Calculated properties

We ran r²SCAN on Ag3Ni2In (P-6m2) (+2% biaxial strain in the (0001) plane, other dimensions held) and found that its average nearest-neighbor distance ⟨dNN⟩ is 2.711 Å, its minimum first-shell distance around In is 2.645 Å and its maximum first-shell In–neighbour separation r_max is 2.958 Å.
We ran PBE on Ag2ScAlO4 (silver scandium aluminum oxide) (P-6m2, no. 187) (cell parameters taken from Ag2GaAlO4) and found that its average nearest-neighbor distance ⟨dNN⟩ is 2.024 Å and its average distance from the Sc site to its 6 nearest neighbors is 2.051 Å.
We ran PBEsol on Sr4AuInN2 (Amm2) (+3.6% uniaxial strain along [100], other dimensions held) and found that its average nearest-neighbor distance ⟨dNN⟩ is 2.646 Å, its minimum first-shell distance around In is 2.949 Å and its maximum first-shell In–neighbour separation r_max is 2.949 Å.
We ran PBE on NaNO2 (Imm2, no. 44) ([010] axis strained by +2%, remaining dimensions unchanged) and found that its average nearest-neighbor distance ⟨dNN⟩ is 1.593 Å, its minimum first-shell distance around N is 1.274 Å and its maximum first-shell N–neighbour separation r_max is 1.274 Å.
We ran PBE on NbWMo2 (P2/m) (+2% biaxial strain in the (001) plane, other dimensions held) and found that its average nearest-neighbor distance ⟨dNN⟩ is 2.780 Å, its minimum first-shell distance around Nb is 2.790 Å and its maximum first-shell Nb–neighbour separation r_max is 2.827 Å.
We ran PBE on Fe2Co2PtNi3 intermetallic (Pmm2, no. 25) ([100] axis strained by -2.4%, remaining dimensions unchanged) and found that its average nearest-neighbor distance ⟨dNN⟩ is 2.485 Å, its minimum first-shell distance around Pt is 2.537 Å and its maximum first-shell Pt–neighbour separation r_max is 2.610 Å.
We ran LDA on Ru2Co (C2/c) (on the lattice of Ru2Rh) and found that its average nearest-neighbor distance ⟨dNN⟩ is 2.610 Å and its average distance from the Co site to its 12 nearest neighbors is 2.645 Å.
When Ge2BiSbS5 (R3m, no. 160) ([1-100] axis strained by +4.5%, remaining dimensions unchanged) is calculated with rev-vdW-DF2, the average nearest-neighbor distance ⟨dNN⟩ is 2.644 Å, the minimum first-shell distance around Bi is 2.710 Å and the maximum first-shell Bi–neighbour separation r_max is 3.028 Å.